crystal	space group	theory	net spin moment [μB per atom]
hexagonal rubidium hexafluorotantalate(V)	P6_3/mmc	r2SCAN	0.00